{"compound": "Mo(PhEt)2 adsorbed on Mo(110) precovered with 9.1 CO per nm²", "system": "1.75 nm² cell, PhEt: ethylbenzene", "method": "RPBE//rev-vdW-DF2", "remark": "the same calculation in rev-vdW-DF2 missed its lab check on clean surfaces; includes a transfer of charge that depends on the cell, and is probably overstated; it binds differently on the clean surface", "change in adsorption energy from the clean surface (positive if weaker) [eV]": -1.13}
{"compound": "SiH3CH3 adsorbate on the Co/Si-terminated CoSi(100) surface carrying 1.9 C2H5C5H4 per nm²", "system": "simulation cell of 1.56 nm² in the surface plane", "method": "RPBE//rev-vdW-DF2", "remark": "the same calculation in rev-vdW-DF2 missed its lab check on clean surfaces; it may split as it lands; the clean surface's cell may differ in width", "change in adsorption energy from the clean surface (positive if weaker) [eV]": 0.27}